Computed values

An antimony-for-nitrogen substitution (SbN) in wurtzite GaN in P6$_{3}$mc, no. 186 (charge +1, spin 1/2, about C1 symmetry, nucleus: Ga with 3 N at 1.89 to 1.91 Å and 1 Sb at 2.48 Å, 2.48 Å from the atom with the most spin) was studied in r²SCAN on HSE06 geometries, where its ⁶⁹Ga quadrupole coupling constant equals 49.3 MHz and its integrated spin magnetization in the atom's Voronoi volume equals 0.100 electrons.